Calculated properties

| Crystal | Theory | Remark | Dielectric constant κ (static) |
|---|---|---|---|
| amorphous Ta68Ga23Ba9 oxide | r2SCAN | a learned potential made the glass | 15.0 |
| a-SnO2–Ga2O3–Al2O3 (75 mol% SnO2, 13.1 mol% Ga2O3, 11.9 mol% Al2O3) | r2SCAN | a learned potential made the glass | 13.6 |
| a-Al2O3–SiO2–P2O5 (53.5 mol% Al2O3, 42.5 mol% SiO2, 3.9 mol% P2O5) | r2SCAN | a learned potential made the glass | 6.32 |